Calculated properties

intermediate of water-mediated Ge-O bond cleavage in GeH(SiH3)2-OH (SiGe cluster model) in aqueous solution, 3 further explicit waters, in pure water, associative path; at this point: adduct by ωB97M-V/SMD//B3LYP-D4 → Wiberg index of the scissile Ge–O bond to the leaving group 0.33, central Ge atomic charge (IAO) 0.43 e, IAO partial charge of the leaving oxygen atom -0.72 e
the fourth transition state in the aqueous cleavage of the Ge-O bond of GeF3-OSi(OH)3 (a cluster model of a silicate of Ge) by H3PO4, 3 further explicit waters, etchant at 1 mol/L, associative path; at this point: H transfer by ωB97M-V/SMD//B3LYP-D4 → Wiberg index of the scissile Ge–O bond to the leaving group 0.43, central Ge atomic charge (IAO) 1.84 e, IAO partial charge of the leaving oxygen atom -0.89 e
intermediate in the aqueous cleavage of the Ge-O bond of Ge(OH)3-OSiH3 (a cluster model of SiGe's oxide) by F⁻, 4 further explicit waters, etchant at 1 mol/L, associative path; at this point: adduct by ωB97M-V/SMD//B3LYP-D4 → Wiberg index of the scissile Ge–O bond to the leaving group 0.57, central Ge atomic charge (IAO) 1.75 e, IAO partial charge of the leaving oxygen atom -0.99 e, Wiberg bond order (WBO) of the new germanium–fluorine bond 0.43
the fourth intermediate in the aqueous cleavage of the Ge-O bond of Ge(OH)3-OSiH3 (a cluster model of SiGe's oxide) by oxalic acid, 3 further explicit waters, etchant at 1 mol/L, associative path; at this point: adduct by ωB97M-V/SMD//B3LYP-D4 → Wiberg index of the scissile Ge–O bond to the leaving group 0.66, central Ge atomic charge (IAO) 1.71 e, IAO partial charge of the leaving oxygen atom -0.99 e